Calculated properties

V3N2 (space group R-3c) by r²SCAN => ΔH$_{f}$ -1.15 eV/atom
N3 Sc2 Ti2 (space group C2/m) by r2SCAN+DMFT at 600 K with no U on the anions => ∫σ$_{DMFT}$(ω)dω/∫σ$_{band}$(ω)dω for ħω below 0.5 eV 98 %, T$_{vis}$ of a 10 nm film from DMFT 33.7 %, solar absorptance α$_{s}$ of the smooth metallic surface (DMFT) 50 %, optical absorption coefficient α at λ = 633 nm (DMFT) 50.2 per μm, reflectivity at 633 nm (DMFT) 46 %, E$_{g}$ from paramagnetic DMFT optics 0.0 eV
Cu2 Er1 Ga2 (space group P4/nmm) by r2SCAN, from the optical spectrum => intraband plasma energy ħω_p 6.26 eV
Ge1 Mg2 P4 Si1 (space group I-4) by DD-r2SCANH with spin-orbit coupling => theoretical energy gap 2.30 eV
N4 Y5 (space group P-3m1) by Meep, on r2SCAN => extinction ratio of the wire-grid polariser at a wavelength of 365 nm 12.2 dB, transmission of the wire grid at 365 nm 74 %
Br1 Sb2 Te1 (space group R-3m) by a fit to the RPA's screening (on r2SCAN's bands) => inverse screening length 1.14 Å⁻¹
Fe2 Nd1 P2 (space group I4/mmm) by r²SCAN (remark: 4f moments left out) => total magnetic moment per atom 0.00 μB per atom
As1 Ca1 Rb1 (space group P6$_{3}$/mmc) by r2SCAN+rVV10 => total magnetic moment per atom 0.00 μB per atom
Al1 In2 Sb3 (space group I-4m2), temperature: 300 by Boltzmann equation in PET-MAD, on a structure that the potential relaxed and DFT didn't => relative coherence contribution to the lattice thermal conductivity at 300 K (BTE, machine-learned potential) 0.44 %, relative contribution of four-phonon processes to the scattering of heat-carrying modes at 300 K, from the Boltzmann transport equation with a machine-learned potential 20.6 %, MLIP-BTE mean free path Λ$_{50}$ at 50% thermal conductivity accumulation at 300 K 289.5 nm, κ$_{ph}$(300 K) along a from Boltzmann transport with a machine-learned force field 12.26 W/(m K), b-axis lattice thermal conductivity at 300 K (machine-learned interatomic potential, phonon BTE) 12.26 W/(m K), MLIP-based BTE lattice thermal conductivity along c at 300 K 8.66 W/(m K)
Sc6 Se5 (space group C2/m) by r²SCAN => ρ(300 K) for 8 nm × 8 nm wire (r2SCAN, SOC-corrected where applicable) 142.2 μΩ·cm, Drude relaxation time at 300 K (r2SCAN, with any spin-orbit correction) 8.2 fs, phonon contribution to the resistivity at 77 K from Ziman's formula with the r2SCAN functional and any spin-orbit coupling (SOC) correction 19.61 μΩ·cm, plasma frequency (r2SCAN, with any SOC correction) 2.28 eV, temperature coefficient of the phonon-limited resistivity at 300 K (r2SCAN, with any spin-orbit correction) 0.358 % per K, r2SCAN electrical resistivity anisotropy ratio (max/min, including any SOC correction) 1.15
Ag1 La1 O2 (space group R-3m) by r2SCANh => average volume per atom 19.4 A^3/atom
B1 Li1 Mg1 N2 (space group I-4m2) by Boltzmann equation in r2SCAN => proportion of κ$_{L}$ due to wave-like phonon tunnelling at 300 K (Boltzmann equation, r2SCAN) 1.00 %, max-to-min anisotropy ratio of the phonon thermal conductivity at 300 K from r²SCAN BTE calculations 1.31, minimum over directions of the lattice thermal conductivity κ$_{l}$ at 300 K from r2SCAN Boltzmann transport 28.22 W/(m K), r2SCAN BTE mode-averaged phonon linewidth normalized by frequency at 300 K 1.00 %, isotropic average of the lattice thermal conductivity at 300 K at the r2SCAN level 33.97 W/(m K)